Computed values

Calculations on PbS(11-20) surface (P6_3/mmc) (8.1 Å film) with revTPSS (remark: doubtful: it includes the strain energy of another functional's geometry) yield a surface energy per unit area of 0.32 J/m².
Calculations on the (100) surface of YPd2Si2 (I4/mmm) (12.3 Å film) with SevenNet-0 (machine-learned potential) yield a surface energy per unit area of 1.15 J/m².
Calculations on the (110) surface of Fe3Co3Pt2Ni2 (P4mm) (7.9 Å film) with hybrid DFT (HSE06) (remark: doubtful: it includes the strain energy of another functional's geometry) yield a surface energy per unit area of 2.23 J/m².
Calculations on the (100) surface of TaCo2Ni (I-4m2) (7.2 Å film) with EAM (force field) yield a surface energy per unit area of 2.18 J/m².
Calculations on Mg2Nb2O7(010) surface (C2/m) (13.1 Å film) with DFT (r2SCAN) yield a surface energy per unit area of 0.78 J/m².
With hybrid DFT (HSE06), we obtain for MgSc2N(10-10) surface (P6_3/mmc) (13.9 Å film) (remark: doubtful: it includes the strain energy of another functional's geometry) a surface energy per unit area of 1.42 J/m².
With MS-B86bl, we obtain for MgZrRhIn(110) surface (F-43m) (9.3 Å film) (remark: doubtful: it includes the strain energy of another functional's geometry) a surface energy per unit area of 1.43 J/m².
With PET-OMAD-S (machine-learned potential), we obtain for the (10-11) surface of Y2C electride (R-3m) (15.2 Å film) a surface energy per unit area of 0.94 J/m².
With DFT (PBEsol), we obtain for the (010) surface of RbSnCl3 (Amm2) (15.2 Å film) (remark: doubtful: the cells may differ in a second way, such as a distortion that only some of them made, so their differences needn't come from the stated change) a surface energy per unit area of 0.01 J/m².
With PET-OMat-S (machine-learned potential), we obtain for MnPdAl2(110) surface (P4/mmm) (4.0 Å film) a surface energy per unit area of 1.46 J/m².
Calculations on Pb2SO4F2(001) surface (C2/c) (16.4 Å film) with hybrid DFT (HSE06) yield a surface energy per unit area of 0.23 J/m².
With PBEsol+SOC, we obtain for B1 NpS(001) surface (8.1 Å film) a surface energy per unit area of 1.08 J/m².
With hybrid DFT (HSE06), we obtain for Ba2SrAl2As4(010) surface (C2/m) (6.2 Å film) a surface energy per unit area of 0.86 J/m².
With BEEF-vdW, we obtain for HgSn3SbAs(010) surface (P2_1/m) (8.2 Å film) (remark: doubtful: it includes the strain energy of another functional's geometry) a surface energy per unit area of 0.27 J/m².
Calculations on BaZrO3(10-10) surface (R-3c) (5.1 Å film) with rigid-ion Morse (force field) (remark: doubtful) yield a surface energy per unit area of 1.97 J/m².
Calculations on ScO(11-20) surface (R-3m) (4.9 Å film) with DFT (PBEsol) yield a surface energy per unit area of 1.28 J/m².